| Compound | System | Method | Remark | Stable charge with the Fermi level at the VBM of Si0.75Ge0.25 [e] | Stable charge with the Fermi level at the CBM of Si0.75Ge0.25 [e] |
|---|---|---|---|---|---|
| unsaturated Si bond with three Si back-bonds near the SiO2/Si0.75Ge0.25(001) interface, Si0.75Ge0.25 being strained to Si | within Si0.75Ge0.25, 0.8 Å from interface no. 2 | HSE06 | one site in one model; shallow levels aren't counted | 0.00 | -1 |